Simulation summary

RPBE//rev-vdW-DF2 predicts that the reaction Ti(CH3NCH2)(N(CH3)2)Cl2* → Ti(N(CH3)2)Cl2* + CH3NCH2* on Si/Ti-terminated Ti5Si3(0001) (remark: the program warned about an electronic state) has an Ea from the adsorbed reactant of 0.06 eV. HSE06 predicts that Pt at the In position (Pt_In) in InAl₃As₄ (space group P4̄3m, no. 215) (ordered alloy) (remark: spin-orbit coupling matters here, and is left out; less sure for a partly filled d or f shell; a charge may not be stable) has a (2-/3-) thermodynamic transition level above the valence band edge of 2.06 eV and a (2-/3-) thermodynamic transition level below the conduction band edge of 0.09 eV.